DFT results

Calculations on the (110) surface of MgV2O6 [C2/m] (9.8 Å film) with PBEsol yield a mean distance to the closest neighbouring atom of 1.718 Å, a geometric slab thickness excluding atomic radii of 8.418 Å and a closest atom–atom distance of 1.630 Å.

Calculations on In substituting for Sn in Heusler TiCo2Sn [Fm-3m] (1 in 8) with PBEsol yield an electronic density of states near the Fermi level (within about 0.4 eV) of 0.557 states/eV per atom, a spin polarization near E_F of 9.47 %, a net μ_spin per cell of 14.97 Bohr magnetons and a highest spin magnetic moment among all atomic sites of 0.974 Bohr magnetons.